Simulation summary

melt-quenched amorphous InGaZnO₄ (quench rate 270 K/ps), H atom (neighbours Ga at 1.58 Å (which has 4 O), Ga at 2.15 Å (4 O), In at 2.24 Å (5 O); nearest O at 2.38 and 2.39 Å) at interstitial H (charge -1; as H on metal; nearest metals Ga at 1.6 Å, Ga at 2.2 Å, In at 2.2 Å, Ga at 2.8 Å and Zn at 3.0 Å) | HSE06 on r2SCAN geometries (remark: such values missed their lab check, which had only other elements; a learned potential made the glass; usually not the lowest form at this charge) | ²H quadrupolar coupling constant (C_Q): 0.070 MHz | η_Q: 0.35
polar orthorhombic (Pca21) HfO₂, +2% biaxial strain in the (101) plane of the film | r2SCAN (remark: not checked against measurements) | direction-averaged clamped-strain static permittivity: 24.1 | film k value (static, out-of-plane, fixed strain): 21.2 | one third of the trace of the optical dielectric tensor: 4.70 | static k value along the long a-axis at fixed strain: 20.0 | ε_b at fixed strain (static): 27.6 | κ along the polar axis c (static, fixed strain): 24.7
metathesis reaction ZnCl₂ + Si₂H₆ → ZnHCl + SiH₃SiH₂Cl in the gas phase | ωB97M-V//ωB97X-D3(BJ) (remark: not checked against measurements) | activation enthalpy ΔH‡ at 298 K for the singlet pathway from isolated reactants: 90.9 kJ/mol
SiCl2 adsorbed on Si-terminated tetragonal MoSi2(112) precovered with 3.2 CH per nm², lateral cell area: 1.24 nm² | r2SCAN+rVV10//rev-vdW-DF2 (remark: the same calculation in rev-vdW-DF2 missed its lab check on clean surfaces; the surface itself rearranges) | chemisorption or physisorption energy (negative if bound): -2.71 eV | coverage-induced change in adsorption energy from the clean surface (positive if weaker): -0.20 eV
gaseous IrCp(CO)(py)⁺, doublet, cation of: carbonyl(cyclopentadienyl)(pyridine)iridium | ωB97X-D3(BJ) | shortest Ir–C bond length (central atom to ligand): 1.896 angstrom | largest Ir–C separation between centre and ligand: 2.246 angstrom | iridium–nitrogen distance: 2.092 angstrom | angle between the Ir–C bond and the Ir–Cp centroid vector: 131 ° | angle between the Ir–C and Ir–N bonds: 95 ° | ∠(Cp_cent–Ir–N): 134 °
product complex of the gas-phase silylation Ru(C2H5)Cp(CO)2 + SiH4 → Ru(C2H5)(SiH3)(CO)2 + CpH, spin multiplicity 1 | ωB97M-V//ωB97X-D3(BJ) (remark: not checked against measurements) | H − H(separated reactants) at 298 K: 48.6 kJ/mol
bare W(110), reaction MoCp2H2 → MoH(C5H5)2* + H* (MoCp2H2 = bis(cyclopentadienyl)dihydridomolybdenum) at a full inhibitor layer of aniline (bound by aniline → C6H6N* + ½ H2; 2.0 per nm²), less one molecule per cell,, 1.48 nm² cell, gas at 10 Pa | transition-state theory on rev-vdW-DF2//r2SCAN+rVV10 (remark: not checked against measurements; an unconfirmed saddle; with estimated vibrations) | Arrhenius parameter E_a for the rate constant from the adsorbed state at 250 °C: 0.08 eV | log10 of the rate constant from the adsorbed state in s⁻¹ at 250 °C: 12.3 | log10(k_−1/s⁻¹) for the reverse step at 250 °C: 12.6 | decadic logarithm of the reaction probability per incident molecule at 250 °C: 0.0
reaction acac* → CH₃CCHC(CH₃)O* + O* on Al/Ni-terminated NiAl(110), acac: acetylacetonate | rev-vdW-DF2 (remark: this method missed its lab check) | activation barrier relative to the adsorbed reactant: 0.59 eV
bare RuAl(110), surface Ru atom (bonded to 6 Al and 4 Ru, and to N of the adsorbate; 0.2 Å above the adsorbate-free surface's top heavy atom) beside intact adsorbed NF3, coverage 1.00 per nm² | r2SCAN ΔSCF on r2SCAN+rVV10 geometries (remark: its lab check passed, but had no case like this; at best metastable, as a reacted form is lower) | XPS chemical shift of Ru 3d5/2 from the substrate component: 0.35 eV | Ru 3d5/2 core-level shift excluding final-state screening, relative to the same line of the substrate: 0.38 eV | core-hole screening contribution to the Ru 3d5/2 BE shift relative to the substrate signal: -0.03 eV
amorphous GeS₂ network, reaction Ge-S + HF → Ge-F + H-S of one molecule with one Ge-S bond, attack on Ge bonded to 4 S, cleaving one typical 2.23 Å bond to S that bridges 2 Ge at 109° | r2SCAN+rVV10 (remark: a learned potential made the glass) | ZPE correction to the energy of the reactant complex (relative to the isolated molecule and pristine glass): 0.06 eV | ZPE of the transition state minus that of the free gas and the empty glass: -0.05 eV | ZPVE contribution to the reaction energy ΔE_r (w.r.t. the gas-phase reactant and guest-free glass): 0.03 eV
AlN(101̄0) surface with each top-layer Al capped by one NH₂ and each top-layer N by one H, band of the antisymmetric Al-N stretch of NH bonded to three Al (mixed with the skeletal bend at NH bonded to three Al; one mode per cell) at the reacting site after the step N-H* + Hf(NEtMe)4 → N-Hf(NEtMe)3* + HNEtMe, A_cell = 0.9 nm² | rev-vdW-DF2 (remark: the product may have lower forms) | harm. freq.: 669 cm^-1
hydroxylated (0001) surface of α-Al₂O₃ with a bridging OH density of 15.3 nm⁻², reaction O-H* + W(NtBu)2(NMe2)2 → O-W(NtBu)2(NMe2)* + HNMe2 (first ligand exchange), lateral cell area of 1.37 nm² | HSE06-D3(BJ)//r2SCAN+rVV10 (remark: r2SCAN+rVV10 missed its lab check on barriers; a lower path may exist; other bonds change too) | reverse activation barrier measured from the adsorbed final state: 0.48 eV
decomposition of adsorbed CH₂C to adsorbed CH₂ and adsorbed atomic carbon over the Si-terminated (021) surface of C49-phase TiSi₂ (lattice constants a < c < b) | harmonic transition-state theory on rev-vdW-DF2 (remark: this method missed its lab check on barriers) | log10 of the forward rate constant in s⁻¹ at 200 °C: 2.6 | log10 of the forward rate constant in s⁻¹ at 300 °C: 4.4 | log10 of the forward rate constant in s⁻¹ at 400 °C: 5.7 | log10 k_b (s⁻¹ per site, unit coverages) at 300 °C: 1.0
YRh3B2 [P6/mmm], r2SCAN structure | r2SCAN | ballistic-limit conductance per cross-sectional area, current crossing the (0001) plane: 0.976 ×10¹⁵ S/m² | ballistic-limit conductance per cross-sectional area, current crossing the (101̄0) plane: 0.336 ×10¹⁵ S/m² | ballistic-limit conductance per cross-sectional area, current crossing the (112̄0) plane: 0.339 ×10¹⁵ S/m² | ballistic-limit conductance per cross-sectional area, current crossing the (101̄1) plane: 0.835 ×10¹⁵ S/m²
adsorbate-free Ru(0001) surface, ordered monolayer of the alkyne C14H26 (R-C≡CH → RCC* + ½ H2, R = dodecyl) | r2SCAN+rVV10 on rev-vdW-DF2 geometries (remark: not checked against measurements; a small difference, which magnifies errors) | grafting energy per additional molecule between grafting densities of 3.97 and 4.54 nm⁻² (negative = favourable): -2.6 eV | grafting energy per additional molecule between grafting densities of 4.54 and 5.29 nm⁻² (negative = favourable): -3.1 eV
neutral loss of N₂ on electron ionization of gaseous Ru(CO)₄(N₂) (products: Ru(CO)₄⁺ + N₂ + 2 e⁻) | r2SCAN-D4//ωB97X-D3(BJ) (remark: not checked against measurements) | thermochemical threshold at 0 K: 8.15 eV
a-InGaZnO (In:Ga:Zn = 1:1:4), O atom (bonded to 1 In, 2 Ga and 1 Zn; 3.56 Å from the defect) at an O vacancy holding two H (charge +2; as one H on metal and a hydroxyl; the missing O was bonded to 1 In and 3 Zn; nearest metals Zn at 1.9 Å, Zn at 2.0 Å, Zn at 2.4 Å, In at 2.6 Å and Ga at 3.1 Å) | r2SCAN (remark: such values missed their lab check; a learned potential made the glass) | ¹⁷O NMR quadrupolar coupling parameter C_Q: -2.19 MHz | η_Q: 0.52
interstitial H near the interface of Si3N4 on Si(001), 0.5 Å into the Si from interface 1, bonded to 1 N at charge +1, bonded to 2 Si at charge -1 | HSE06 (remark: one site in one model) | total spin magnetic moment (q = -1): 0.00 μB | H–Si bond length, the shortest bond of the H atom, in charge state -1: 1.61 angstrom | net atomic charge on the H atom from IAO population analysis, charge state -1: -0.26 e
Al4Ca [I4/mmm], antisite disorder, long-range order parameter 0.00, where 1 is ordered and 0 random | PBEsol (remark: the lattice partly rebuilt itself on relaxing; a cell changed shape, which a film might not allow) | typical Ca–Ca NN distance: 3.63 angstrom | typical separation of Ca from its nearest Al neighbour: 3.06 angstrom | typical Al–Al NN distance: 2.67 angstrom
IrSi [#62], Ir randomly substituted for Si, concentration 12% on the silicon sublattice, 6.0 per 100 sites overall | LDA on PBEsol geometries (remark: a cell changed shape, which a film might not allow) | density of states at the Fermi level: 0.44 states/(eV atom)
metathesis reaction NbBr₅ + Zn(C₂H₅)₂ → Nb(C₂H₅)Br₄ + Zn(C₂H₅)Br in the gas phase | ωB97X-D3(BJ) | newly formed Nb–C bond distance in product 1: 2.14 angstrom | Mayer bond order of the new Nb-C bond in the first product: 1.10 | Hirshfeld partial charge on the Nb atom of the first product: 0.65 e | r_Zn–Br (new bond in product 2): 2.24 angstrom | Mayer bond order of the new Zn-Br bond in the second product: 1.04 | Hirshfeld partial charge q(Zn) in the second product: 0.48 e
YF₃(010) slab, reaction Y* + 3 F* + 2 HCl(g) → Y vacancy + YFCl2(g) + 2 HF(g) at a top Y atom (originally bonded to 8 F), A = 1.66 nm² per surface cell | rev-vdW-DF2//r2SCAN+rVV10 (remark: r2SCAN+rVV10 missed its lab check on which materials etch) | overall reaction energy per removed atom: 5.77 eV
hydroxylated (101) face of α-cristobalite (SiO₂) bearing 4.9 Q³ silanols per nm², etch step (*O)3Si(CH3) + H(g) → (*O)3Si(CH2•) + H2(g) (H• taking H), 1.63 nm² slab model | rev-vdW-DF2//r2SCAN+rVV10 (remark: r2SCAN+rVV10 missed its lab check on barriers; semilocal DFT tends to lower or remove radicals' barriers) | ΔE‡ relative to the adsorbed reactants: 0.23 eV | barrier height relative to the separated reactants: 0.14 eV | E(TS) − E(adsorbed products): 0.31 eV | overall energy barrier (largest increase from any state to a subsequent one, including desorption): 0.23 eV
HfCl₄ + C₆H₅OH → Hf(OC₆H₅)Cl₃ + HCl transition state (gas phase), singlet path; second reactant: a molecular model of a phenolic hydroxyl; surface modeled: an oxidised carbon mask, or a resist | ωB97X-D3(BJ) | H···Cl separation in the nascent bond: 1.43 angstrom | Mayer bond order between the bond-forming H and Cl atoms: 0.68